We ran r²SCAN on Mg segregated at the Σ7 (321)[-111] symmetric tilt grain boundary in fcc Ir (solute coverage of one atom per 0.83 nm²) (remark: only its sign was checked against measurements) and found that its Rice-Wang change in cleavage work per impurity atom (negative when embrittling), impurity at its minimum-energy site on either cleaved surface is -1.45 eV and its W_sep(segregated) − W_sep(clean), solute at the lowest-energy site on either fracture surface is -0.28 J m-2.